Simulation summary

When Ir3 Ru1(11-20) (space group R-3m, no. 166) (4.0 Å thin film) is calculated with LDA (remark: doubtful: it includes the strain energy of another functional's geometry), the surface energy is 3.94 J/m². We ran MS1 on C1 Fe1 La1 N1(100) (space group P4/nmm, no. 129) (5.4 Å thin film) (remark: doubtful: it includes the strain energy of another functional's geometry) and found that its surface energy is 1.41 J/m². We ran HSE06 on Hf2 Rh4 Sc1 Zn1(10-10) (space group R-3m, no. 166) (6.4 Å thin film) (remark: doubtful: it includes the strain energy of another functional's geometry) and found that its surface energy is 2.04 J/m². When the (100) surface of B5N4P (space group I-4) (9.0 Å film) is calculated with LDA (remark: doubtful: it includes the strain energy of another functional's geometry), the surface energy is 3.71 J/m². We ran r²SCAN on the (0001) surface of Au6AgSn8 (space group R-3) (12.5 Å film) and found that its surface energy is 0.32 J/m². We ran SevenNet-0 (machine-learned potential) on Cd1 S3 Zn2(110) (space group Cmc2_1, no. 36) (17.5 Å thin film) and found that its surface energy is 0.39 J/m². When Al2 As1 P1(11-20) (space group R-3m, no. 166) (7.2 Å thin film) is calculated with r²SCAN, the surface energy is 0.66 J/m². When Fe1 Sc1 Zr2(110) (space group Pnma, no. 62) (7.7 Å thin film) is calculated with MACE-MPA-0 (machine-learned potential), the surface energy is 1.64 J/m².